We ran DFT (PBEsol) on orthorhombic AlCo3Cu2 (Amm2) and found that its N(E) within ~0.2 eV of EF is 1.069 states/eV per atom, its spin polarisation near the Fermi level is -66.12 % and its maximum local spin moment is 1.393 Bohr magnetons.
When cubic F6SrV (Fm-3m) is calculated with MS-B86bl, the N(E) within ~0.2 eV of EF is 1.013 states/eV per atom, the spin polarisation near the Fermi level is 100 % and the maximum local spin moment is 1.020 Bohr magnetons.
We ran HSE06 hybrid DFT on In2AlP3 (C2/m) (+2.25% biaxial strain in the (001) plane, other dimensions held) and found that its N(E) within ~0.2 eV of EF is 0.255 states/eV per atom.
We ran r2SCAN meta-GGA on orthorhombic Ag3Al5 (Pmmm) (at the lattice parameters of Ag3Sn5) and found that its N(E) within ~0.2 eV of EF is 0.410 states/eV per atom.